DFT results

compound; symmetry; system; method; remark; electron effective mass [electron masses]
Cu2AlInO4; R-3m; -; HSE06; -; 0.65
strontium selenide (SrSe); Pm-3m; in the BaSe lattice; MS-B86bl; -; 0.43
C6H4BrNO; P21; at 8 GPa; r²SCAN+D4; -; 3.16
BaMgAsO4F; C2/c; -; HSE06; -; 0.45
K2NaGeOF5; I4mm; (110) biaxial strain, ε∥ = +2.25%, ε⊥ = 0; PBEsol; -; 0.56
Cs4CdAs2; R-3m; -; HISS; -; 0.29
CsRbK2Sr4Bi4; I4mm; +1.6% biaxial strain in the (001) plane; MN15-L; -; 0.19
Ba2Al2O5; P4/mmm; -; PBEsol; -; 0.63
SnPb7Se4Te4; Pm; -; r²SCAN+rVV10; doubtful; 0.14
SrZn7O8; P3m1; on the lattice of CaZn7O8; r²SCAN; -; 0.22
C6H6Se4; P21; -; r²SCAN+D3(BJ); -; 2.19
carbon diselenide (CSe2); P42/mnm; at p = 1.5 GPa; TASK; doubtful; 1.17
FrKAlAgCl6; F-43m; -; TM; -; 0.33
2H-LiTaSe2; -; -; optB88-vdW; -; 0.49
SnSSe; P63mc; -; rev-vdW-DF2; -; 0.31
BaMg2Si2O7; C2/c; -; r²SCAN+D3(BJ)-ATM+SOC; -; 0.43
cadmium cyanamide (CdCN2); P63/mmc; -; LDA; -; 0.49
C4H6N4O3Se2; P-1; (100)-plane biaxial strain: -2.4%; HISS; -; 3.32
CaLiAs; P-6m2; -; AM05; doubtful: the gap is so narrow that the bands may be inverted; 0.60
CsNa2As; R-3m; -; r²SCAN; -; 0.13
Mo3S3SeTe2; Cm; -; rev-vdW-DF2; -; 0.74
Ba3Sc2Bi4; C2/m; (100) biaxial strain, ε∥ = +1.5%, ε⊥ = 0; WC; -; 1.11
dry ice (carbon dioxide); -; at p = 2 GPa; LDA; doubtful: the pseudopotential, basis or grid may have caused an error; 4.67
CBr4N2S3; Pna21; at 3 GPa; HISS; -; 3.10